Compound; Space group; System; Functional; Result; experimental value
TiSnS2Se2; P3m1; neutral Sn-on-Ti antisite, 24-atom cell; rev-vdW-DF2; density of states within about 0.4 eV of the Fermi energy 0.167 states/eV per atom; -
Ca₂Pb₃Sn₂Sb; P4̄m2, no. 115; -; GGA-PBE; density of states within about 0.4 eV of the Fermi energy 0.491 states/eV per atom; -
CrN; I4/mmm, no. 139; -; GGA-PBEsol; "density of states within about 0.4 eV of the Fermi energy 0.648 states/eV per atom; largest single-site spin moment (m_max) 1.873 μB"; CrN (orthorhombic, Pnma): ordered moment 2.4 μB (for Cr)
Mo4Se3Te5; Pm; -; GGA-PBE; density of states within about 0.4 eV of the Fermi energy 0.361 states/eV per atom; -
TiNb₂N₃; Cmcm, no. 63; Hf_Nb defect (site 1 of 2), 25% Hf doping; r2SCAN+SOC; density of states within about 0.4 eV of the Fermi energy 0.401 states/eV per atom; -
Y₃Fe₂; P6₃/m, no. 176; -; GGA-PBE; "density of states within about 0.4 eV of the Fermi energy 1.142 states/eV per atom; spin polarization near the Fermi level -28.03 %; largest single-site spin moment (m_max) 1.059 μB"; -
Sn4S3Se4Te; P3m1; -; r2SCAN+D3(BJ); density of states within about 0.4 eV of the Fermi energy 0.112 states/eV per atom; -
Nb₂N; P3̄m1, no. 164; W_Nb defect, 1 out of 18; GGA-PBE; density of states within about 0.4 eV of the Fermi energy 0.474 states/eV per atom; -
TiMo₃N₄; P6₃/mmc, no. 194; neutral Va_N defect (next to 6 Mo), 32-atom supercell; GGA-PBEsol; density of states within about 0.4 eV of the Fermi energy 0.444 states/eV per atom; -
Si5C; C2/m; neutral Si vacancy (site 4 of 5), 24-atom cell; GGA-PBEsol; density of states within about 0.4 eV of the Fermi energy 0.206 states/eV per atom; -
HfZr₂CN₂; Immm, no. 71; neutral Va_N defect, 30-atom supercell; GGA-PBE; density of states within about 0.4 eV of the Fermi energy 0.273 states/eV per atom; -
Cu₃Sn; P6₃/mmc, no. 194; -; DFT-LDA; density of states within about 0.4 eV of the Fermi energy 0.277 states/eV per atom; -
ordered Sn₀.₅Ge₀.₁Si₀.₄; Cm, no. 8; neutral Geᵢ defect, 30-atom supercell; r²SCAN; density of states within about 0.4 eV of the Fermi energy 0.319 states/eV per atom; -
NbCo₂Ni; P4/mmm, no. 123; Zr_Nb defect, 25% Zr doping; r²SCAN; "density of states within about 0.4 eV of the Fermi energy 0.406 states/eV per atom; cell spin magnetic moment 4.216 μB; largest single-site spin moment (m_max) 0.736 μB"; -
Pt4SSe6Te; P3m1; Cl substituting for Se (site 3 of 6), 1 in 24; PBE+D3(BJ); density of states within about 0.4 eV of the Fermi energy 0.304 states/eV per atom; -
WTaS₃Se; P3m1, no. 156; -; GGA-PBE; density of states within about 0.4 eV of the Fermi energy 0.346 states/eV per atom; -